Calculated properties

We ran r²SCAN on HfSiV in Pnma, orthorhombic and found that its Drude plasma frequency is 3.17 eV, its rms electron group velocity at EF is 3.21 ×10⁵ m/s, its ρλ is 16.9 ×10⁻¹⁶ Ω m², its plasma frequency along the direction where it is lowest is 2.52 eV, its largest principal value of ωp is 3.79 eV and its product of bulk resistivity and mean free path (ρ0λ) along the optimal axis is 11.5 ×10⁻¹⁶ Ω m².
We ran r2SCAN+U on MnO₈SnSr₄ in P4/mmm, tetragonal and found that its second-order elastic constant C11 is 252 GPa, its second-order elastic constant C12 is 57.6 GPa, its second-order elastic constant C13 is 78.7 GPa, its second-order elastic constant C33 is 249 GPa, its second-order elastic constant C44 is 68.6 GPa and its second-order elastic constant C66 is 75.4 GPa.
We ran r²SCAN on Ir₂Ni₂Rh in P3̄m1, trigonal and found that its magnetic moment at the Ni site is 0.82 μB, its magnetic moment at the Rh site is -0.21 μB and its magnetic moment at the Ir site is 0.13 μB.
When AgCa₂Ge₃ in Fddd, orthorhombic is calculated with r²SCAN, the ρ × λ (worst axis) is 90.5 ×10⁻¹⁶ Ω m².
When monoclinic CaO₅Si₂ is calculated with r²SCAN, the Pugh's ratio B/G is 2.37, the longitudinal acoustic velocity is 8.82 km/s, the S-wave velocity VS is 4.58 km/s, the Debye sound velocity vD is 5.13 km/s, the Debye temp. is 708 K and the theoretical minimum κL is 2.2 W/mK.
When NiO₈RbTc₂ in C2/m, monoclinic is calculated with r2SCAN+U, the electric field gradient Vzz at Rb is -5.67 ×10²¹ V/m², the quadrupole asymmetry parameter for rubidium is 0.01, the magnitude of the Rb quadrupole coupling constant is 18.3 MHz, the frequency of the uppermost Rb NQR line is 9.16 MHz, the electric field gradient Vzz at Ni is -1.26 ×10²¹ V/m² and the quadrupole asymmetry parameter for nickel is 0.39.
When PuRb₃Se₈Y₃ in R3̄m, rhombohedral is calculated with r2SCAN+rVV10, the net spin moment is 0.3 μB/atom.
When FrAuS in Cmcm is calculated with r2SCAN + SOC, the VB spin splitting is 0.00 meV, the spin-splitting parameter α of the valence band is 0.00 eV Å, the energy separation of the spin-split conduction bands is 0.00 meV and the conduction-band spin-splitting constant α is 0.00 eV Å.